Computed values

formula & space group & theory & shear modulus [GPa] & Young's modulus [GPa] \\
\hline
hexagonal AlMoB$_{4}$ & #191 & r²SCAN & 145 & 363 \\
monoclinic ordered PtSn$_{0.5}$Si$_{0.5}$ & #11 & GGA-PBEsol & 40 & 111 \\
tetragonal VFe$_{2}$Si & #131 & r²SCAN & 110 & 274 \\
monoclinic AlSr$_{3}$LiSb$_{2}$Se$_{2}$ & #14 & r²SCAN & 29 & 70 \\
CsIr4Al3Sb & P4/nmm & r²SCAN+rVV10 & 38 & 93 \\
hexagonal ZnPtSr$_{2}$ & #194 & r²SCAN+rVV10 & 11 & 28 \\
orthorhombic Cu$_{3}$NaO$_{4}$ & #47 & r²SCAN & 33 & 89 \\
triclinic TcHg$_{10}$SiSe$_{4}$S$_{8}$ & #1 & r²SCAN+rVV10 & 7 & 20 \\
rhombohedral HfCa$_{4}$O$_{6}$ & #167 & r²SCAN & 47 & 122 \\
trigonal In$_{4}$MgTe$_{4}$ & #164 & r²SCAN+rVV10 & 22 & 57 \\
monoclinic CaCs$_{2}$P$_{2}$S$_{6}$ & #14 & r²SCAN+rVV10 & 8 & 21 \\
CsHf2Ge2As2 & I4/mmm & r²SCAN+rVV10 & 41 & 103 \\
rhombohedral BiLiTe$_{2}$ & #166 & r²SCAN+rVV10 & 21 & 52 \\
cubic Ir$_{3}$Y$_{4}$ & #220 & r²SCAN & 27 & 75 \\
K2MnAs2O7 & P-421m & r²SCAN+U & 19 & 50 \\
orthorhombic RuNiZr$_{2}$Si$_{2}$ & #26 & r²SCAN & 98 & 249 \\